{"compound": "Ag3BS4", "space_group": "Pmn21", "method": "r2SCAN meta-GGA", "reflectance at 450 nm [%]": 10, "reflectance at 550 nm [%]": 11, "reflectance at 633 nm [%]": 28, "reflectance at 650 nm [%]": 31}
{"compound": "Y2Rh3Si", "space_group": "R-3m", "method": "r2SCAN meta-GGA", "reflectance at 450 nm [%]": 58, "reflectance at 550 nm [%]": 57, "reflectance at 633 nm [%]": 58, "reflectance at 650 nm [%]": 59}
{"compound": "LaSc2ZrO", "space_group": "P4/mmm", "method": "r2SCAN meta-GGA", "reflectance at 450 nm [%]": 56, "reflectance at 550 nm [%]": 60, "reflectance at 633 nm [%]": 59, "reflectance at 650 nm [%]": 59}
{"compound": "ZrCuGaAl", "space_group": "Pmmm", "method": "r2SCAN meta-GGA", "reflectance at 450 nm [%]": 50, "reflectance at 550 nm [%]": 44, "reflectance at 633 nm [%]": 45, "reflectance at 650 nm [%]": 45}
{"compound": "Zr2NiSiP", "space_group": "P63/mmc", "method": "r2SCAN meta-GGA", "reflectance at 450 nm [%]": 43, "reflectance at 550 nm [%]": 45, "reflectance at 633 nm [%]": 48, "reflectance at 650 nm [%]": 49}
{"compound": "niobium diantimonide (NbSb2)", "space_group": "C2/m", "method": "r2SCAN meta-GGA", "reflectance at 450 nm [%]": 52, "reflectance at 550 nm [%]": 49, "reflectance at 633 nm [%]": 49, "reflectance at 650 nm [%]": 49}
{"compound": "Ni5AgZn6", "space_group": "Cmmm", "method": "r2SCAN meta-GGA", "reflectance at 450 nm [%]": 41, "reflectance at 550 nm [%]": 53, "reflectance at 633 nm [%]": 60, "reflectance at 650 nm [%]": 61}
{"compound": "LaPdZn2", "space_group": "Cmcm", "method": "r2SCAN meta-GGA", "reflectance at 450 nm [%]": 54, "reflectance at 550 nm [%]": 59, "reflectance at 633 nm [%]": 56, "reflectance at 650 nm [%]": 55}
{"compound": "AuSn4Te2Se", "space_group": "P2/m", "method": "r²SCAN+rVV10", "reflectance at 450 nm [%]": 69, "reflectance at 550 nm [%]": 69, "reflectance at 633 nm [%]": 67, "reflectance at 650 nm [%]": 67}
{"compound": "ScZrPtCu", "space_group": "F-43m", "method": "r2SCAN meta-GGA", "reflectance at 450 nm [%]": 29, "reflectance at 550 nm [%]": 36, "reflectance at 633 nm [%]": 48, "reflectance at 650 nm [%]": 53}
{"compound": "MgSb2", "space_group": "Immm", "method": "r²SCAN+rVV10", "reflectance at 450 nm [%]": 65, "reflectance at 550 nm [%]": 63, "reflectance at 633 nm [%]": 64, "reflectance at 650 nm [%]": 64}
{"compound": "Ca2LaInTe4", "space_group": "P2/m", "method": "r²SCAN+rVV10", "reflectance at 450 nm [%]": 33, "reflectance at 550 nm [%]": 31, "reflectance at 633 nm [%]": 30, "reflectance at 650 nm [%]": 30}
{"compound": "BaPtSi4", "space_group": "C2/m", "method": "r2SCAN meta-GGA", "reflectance at 450 nm [%]": 51, "reflectance at 550 nm [%]": 53, "reflectance at 633 nm [%]": 53, "reflectance at 650 nm [%]": 53}
{"compound": "Hf6N", "space_group": "P-31c", "method": "r2SCAN meta-GGA", "reflectance at 450 nm [%]": 52, "reflectance at 550 nm [%]": 51, "reflectance at 633 nm [%]": 49, "reflectance at 650 nm [%]": 50}
{"compound": "Ba2InBi2", "space_group": "P4/mbm", "method": "r²SCAN+rVV10", "reflectance at 450 nm [%]": 45, "reflectance at 550 nm [%]": 42, "reflectance at 633 nm [%]": 40, "reflectance at 650 nm [%]": 41}
{"compound": "V4Mn3Ir", "space_group": "Pmmm", "method": "r2SCAN meta-GGA", "reflectance at 450 nm [%]": 50, "reflectance at 550 nm [%]": 50, "reflectance at 633 nm [%]": 54, "reflectance at 650 nm [%]": 55}
{"compound": "Ca2PtSb", "space_group": "P21/m", "method": "r²SCAN+rVV10", "reflectance at 450 nm [%]": 46, "reflectance at 550 nm [%]": 47, "reflectance at 633 nm [%]": 46, "reflectance at 650 nm [%]": 45}
{"compound": "Y3AgGa3", "space_group": "C2/m", "method": "r2SCAN meta-GGA", "reflectance at 450 nm [%]": 39, "reflectance at 550 nm [%]": 47, "reflectance at 633 nm [%]": 52, "reflectance at 650 nm [%]": 53}
{"compound": "Y3Ga12Al", "space_group": "P4/mmm", "method": "r2SCAN meta-GGA", "reflectance at 450 nm [%]": 76, "reflectance at 550 nm [%]": 76, "reflectance at 633 nm [%]": 77, "reflectance at 650 nm [%]": 78}
{"compound": "La2Pt4B", "space_group": "P21/m", "method": "r2SCAN meta-GGA", "reflectance at 450 nm [%]": 47, "reflectance at 550 nm [%]": 47, "reflectance at 633 nm [%]": 51, "reflectance at 650 nm [%]": 52}
{"compound": "RuSb4", "space_group": "C2/c", "method": "r²SCAN+rVV10", "reflectance at 450 nm [%]": 53, "reflectance at 550 nm [%]": 51, "reflectance at 633 nm [%]": 50, "reflectance at 650 nm [%]": 50}
{"compound": "Y8PtSe3S4", "space_group": "R-3m", "method": "r2SCAN meta-GGA", "reflectance at 450 nm [%]": 30, "reflectance at 550 nm [%]": 36, "reflectance at 633 nm [%]": 43, "reflectance at 650 nm [%]": 46}
{"compound": "La2IrGe3", "space_group": "Fmmm", "method": "r2SCAN meta-GGA", "reflectance at 450 nm [%]": 45, "reflectance at 550 nm [%]": 46, "reflectance at 633 nm [%]": 47, "reflectance at 650 nm [%]": 47}
{"compound": "Rh6ZnAs4", "space_group": "P-6m2", "method": "r2SCAN meta-GGA", "reflectance at 450 nm [%]": 52, "reflectance at 550 nm [%]": 47, "reflectance at 633 nm [%]": 49, "reflectance at 650 nm [%]": 49}
{"compound": "Sc6ZrSn", "space_group": "P4/mmm", "method": "r2SCAN meta-GGA", "reflectance at 450 nm [%]": 46, "reflectance at 550 nm [%]": 53, "reflectance at 633 nm [%]": 57, "reflectance at 650 nm [%]": 57}
{"compound": "CaYIn6", "space_group": "P4/mmm", "method": "r2SCAN meta-GGA", "reflectance at 450 nm [%]": 75, "reflectance at 550 nm [%]": 78, "reflectance at 633 nm [%]": 78, "reflectance at 650 nm [%]": 78}
{"compound": "Y8C3NSe4", "space_group": "R-3m", "method": "r2SCAN meta-GGA", "reflectance at 450 nm [%]": 29, "reflectance at 550 nm [%]": 30, "reflectance at 633 nm [%]": 31, "reflectance at 650 nm [%]": 31}
{"compound": "LaMgPd2", "space_group": "Pmmn", "method": "r2SCAN meta-GGA", "reflectance at 450 nm [%]": 43, "reflectance at 550 nm [%]": 47, "reflectance at 633 nm [%]": 60, "reflectance at 650 nm [%]": 61}
{"compound": "La2NiPd3Sn4", "space_group": "P-4m2", "method": "r2SCAN meta-GGA", "reflectance at 450 nm [%]": 36, "reflectance at 550 nm [%]": 50, "reflectance at 633 nm [%]": 55, "reflectance at 650 nm [%]": 55}
{"compound": "WMo2", "space_group": "P-1", "method": "r2SCAN meta-GGA", "reflectance at 450 nm [%]": 59, "reflectance at 550 nm [%]": 58, "reflectance at 633 nm [%]": 59, "reflectance at 650 nm [%]": 58}
{"compound": "Y2PdZn2", "space_group": "C2/m", "method": "r2SCAN meta-GGA", "reflectance at 450 nm [%]": 48, "reflectance at 550 nm [%]": 60, "reflectance at 633 nm [%]": 66, "reflectance at 650 nm [%]": 67}
{"compound": "ZrPdCuAl", "space_group": "P-6m2", "method": "r2SCAN meta-GGA", "reflectance at 450 nm [%]": 44, "reflectance at 550 nm [%]": 47, "reflectance at 633 nm [%]": 47, "reflectance at 650 nm [%]": 47}